DFT results

r²SCAN+rVV10 run on monoclinic Sr2PaScBi4 (space group P2/m, #10) finished: me* = 1.20 m₀
r²SCAN+U run on orthorhombic Sr2YBiCu2O7 (space group Ima2, #46) finished: n(Y 4d) per atom summed over filled states = 1.2, occupied Y 4d band center relative to the valence band maximum = -3.65 eV, n(Bi 6s) per atom summed over filled states = 1.6, occupied Bi 6s band center relative to the valence band maximum = -9.20 eV, n(Bi 6p) per atom summed over filled states = 1.5, occupied Bi 6p band center relative to the valence band maximum = -4.02 eV
r²SCAN with spin–orbit coupling run on monoclinic NbOIBrCl (space group C2, #5) finished: valence-band spin splitting = 34 meV, k-linear spin-splitting coefficient of the valence band = 0.22 eV Å, spin-splitting energy ΔE (CB) = 27 meV
r²SCAN run on trigonal BaLaAu2Sn2 (space group P-3m1, #164) finished: average volume per atom = 29.1 Å³ per atom
r²SCAN run on TiNbZn2 (space group P4/mmm) finished: ratio of absorption cross-section to particle volume for a small sphere suspended in water at wavelengths of 400 to 700 nm = 13 μm²/μm³, ratio of absorption cross-section to particle volume for a small sphere suspended in water at wavelengths of 700 to 1350 nm = 6.3 μm²/μm³
r²SCAN+rVV10 run on rhombohedral InNb4Te4Se4 (space group R3m, #160) finished: nearest-neighbour Nb–Se distance = 2.54 Å, nearest-neighbour In–Te distance = 2.68 Å
r²SCAN run on orthorhombic CuIrSiS4 (space group Imma, #74) finished: stiffness matrix element C11 = 205 GPa, stiffness matrix element C12 = 61.8 GPa, stiffness matrix element C13 = 77.5 GPa, stiffness matrix element C22 = 216 GPa, stiffness matrix element C23 = 87.6 GPa, stiffness matrix element C33 = 189 GPa
r²SCAN run on orthorhombic HgPdRh2O6 (space group Cmmm, #65) finished: abs(m_spin) on Rh (SOC) = 0.24 μ_B, total spin moment (SOC included) = 0.86 μB per formula unit
r²SCAN run on FeCoRh6 (space group P4/mmm) finished: ħω_p (intraband, unscreened) = 6.19 eV, minimum unscreened plasma energy over polarizations = 6.01 eV, lowest volume plasmon energy Ep = 8.82 eV, plasmonic FOM (−Re ε/Im ε) at 633 nm = 0.63, αs (opaque sample) = 23 %, visible light transmittance of a 10 nm film = 11 %
r²SCAN run on orthorhombic Pd2Pt5Al (space group Pbam, #55) finished: average QTAIM charge of Pd = -0.07 e, average QTAIM charge of Pt = -0.40 e, average QTAIM charge of Al = 2.14 e
r²SCAN run on triclinic RbNTeO3F4 (space group P-1, #2) finished: electron DOS effective mass = 11 m₀, effective density of states for electrons at T = 300 K = 9.3e+20 per cm³, energy separation to the next conduction band = 0.00 eV, hole effective mass mh* = 14 m₀, hole DOS effective mass = 11 m₀, effective density of states in the valence band at 300 K = 8.9e+20 per cm³
r²SCAN run on orthorhombic TaRuB (space group Pbam, #55) finished: B0 = 306 GPa